According to r2SCAN, CsRbAg₂PdTe₃(001) surface (P2₁/m) has a non-dissociative O₂ adsorption energy with the r2SCAN functional of -0.38 eV.